B1 KF, pressurized to 5 GPa by GGA-PBEsol -> bulk modulus 58 GPa [measured: KF (Fm-3m) at ambient pressure: bulk modulus 31.7 GPa]